Simulation summary

Si nitride Si-N scission by HF (Si(NH₂)₂(OH)-NHSiH₃ cluster, aqueous phase), 3 further explicit waters, etchant at 1 mol/L, associative path
functional: PBE0-D3(BJ)/SMD//B3LYP-D4
remark: this method missed its lab check; probably overstates the barrier, as another protonated group would leave first; ωB97M-V's Si-N barriers are far below those from measured etch rates
Gibbs free energy of activation ΔG‡ at 25 °C for the greatest climb from the reactants or any previously reached minimum: 47.3 kJ/mol
log₁₀(k_TST/s⁻¹) per bond (25 °C, [etchant] = 1 M): 4.5

reaction RuOF4(g) + 1/3 (CH3)3CNH2(g) → Ru(s) + 2/3 CF2O(g) + 1/3 HCN(g) + 1/3 CO(g) + 1/3 H2(g) + 8/3 HF(g)
functional: CCSD(T) with measured sublimation enthalpies
ΔHr at 298 K: -3.87 eV

van der Waals stack of 5 WSe₂ sheets in the order AbA, CaC, AcA, CbC, BcB, sites lettered from the bottom, anions in capitals
functional: rev-vdW-DF2
remark: not checked against measurements
computed bandgap: 1.04 eV

Si4O5N2 on Si(001), Si atom (bonded to 1 O at 1.65 Å and 3 Si at 2.32 to 2.36 Å; 3.7 Å from the defect's centre; 2.5 Å into the Si from the interface) at an N vacancy (charge 0; spin moment 1 μB; 1.0 Å into the amorphous Si4O5N2 from the interface) in a stack
functional: HSE06 hybrid DFT
remark: one small model of the interface; atoms move off their sites
IAO atomic charge of silicon in the electronic ground state: 0.52 e

single adatom of Ni on a one-layer-thick MoSe₂ sheet, unreacted with the surface
functional: DFT (PBEsol)
remark: the same calculation in r2SCAN+rVV10 missed its lab check
atomic binding energy to the surface, referenced to the atom in vacuum (positive if bound): 3.59 eV

H-terminated Si(100)-(2×1), one H per surface dimer atom, dichlorobis(cyclopentadienyl)hafnium adsorbed, 1.18 nm² cell
functional: HSE06-D3(BJ)//r²SCAN+rVV10
remark: not checked against measurements
molecular adsorption energy (negative if bound): -0.75 eV

a-In–Ga–Zn–O with cation ratio In:Ga:Zn = 5:1:6, O atom (bonded to 2 In and 1 Zn; to 2 In and 2 Zn without the defect; 3.82 Å from the defect) at interstitial H (charge +1; as a hydroxyl; nearest metals In at 2.5 Å, In at 2.7 Å, In at 2.7 Å, Zn at 2.8 Å and Zn at 3.0 Å)
functional: r2SCAN meta-GGA
remark: not checked against measurements; a learned potential made the glass; without the cell's charged background, about 0.2 eV higher per unit of positive charge; with the core hole its sign may differ
initial-state oxygen 1s core-electron binding energy minus its mean value in the film without defects: -0.09 eV
initial-state O 1s core-level shift (CLS) from the same atom's binding energy in the pristine structure: 0.07 eV

electron-impact cracking of NbH₂ gas to NbH⁺ + H + 2e⁻
functional: B2GP-PLYP-D3(BJ)//ωB97X-D3(BJ)
remark: not checked against measurements
minimum energy thermochemically required for the reaction at 0 K: 9.63 eV